Simulation summary

orthorhombic PbF2 was studied in DFT (LDA), where its ΔHf equals -2.51 eV/atom. When it is measured, the formation enthalpy is -664 kJ/mol, or -2.294 eV/atom (orthorhombic). Within hybrid DFT (HSE06), wolframite-type GaTaO4 (P2/c) is found to have a ΔHf of -2.53 eV/atom. K3Au2Br (P4/mmm) was studied in DFT (PBEsol), where its ΔHf equals -0.67 eV/atom. Within hybrid DFT (HSE06), Mg3RhAg2 (P4/mmm) is found to have a ΔHf of -0.40 eV/atom.